RPBE//rev-vdW-DF2 predicts that Mo(321) with adsorbed HCl (remark: the same calculation in rev-vdW-DF2 missed its lab check; some starts fell apart, so it may be short-lived) has an adsorption energy (negative values indicate binding) of 0.03 eV.

B2GP-PLYP-D3(BJ)//ωB97X-D3(BJ) predicts that the gas-phase dissociative ionization e⁻ + TaO(NH2) → Ta(NH2) + O⁺ + 2 e⁻ (remark: not checked against measurements; spin-contaminated) has a 0 K thermochemical limit for the reaction of 21.79 eV.